First-principles data

## tetragonal SrCr<sub>2</sub>As<sub>2</sub> (space group I4/mmm)
PBEsol results
net magnetic moment μ: 0.00 Bohr magnetons per atom

## PtPdNi2Ge4 (space group Pm)
PBE results
remark: doubtful: it includes the strain energy of another functional's geometry
formation energy per atom: -0.33 eV per atom